Simulation summary

* TlHfS$_2$F (0 1 0) surface [P2$_1$/m], 3.6 Å thick film: HLE16 E$_{vac}$ − E$_{VBM}$ 7.43 eV